| Crystal | Space group | Theory | Result |
|---|---|---|---|
| C$_{12}$H$_{16}$N$_2$O$_4$S | C2, no. 5 | r2SCAN+rVV10 | V/N 9.1 Å³/atom |
| Cs$_6$O$_2$Te | P31m, no. 157 | hybrid DFT (HSE06) | computed bandgap energy 2.48 eV |
| Ti2CoPt | P4/mmm | DFT (r2SCAN) | imaginary part of the interband dielectric function at 0.5 eV 87; imaginary part of the interband dielectric function at 0.75 eV 59; imaginary part of the interband dielectric function at 1 eV 47; imaginary part of the interband dielectric function at 1.25 eV 36; imaginary part of the interband dielectric function at 1.5 eV 29; imaginary part of the interband dielectric function at 2 eV 18 |
| Au$_5$Zn | P4/mmm, no. 123 | DFT (r2SCAN) | N(E$_F$) with SOC 0.27 per eV per atom |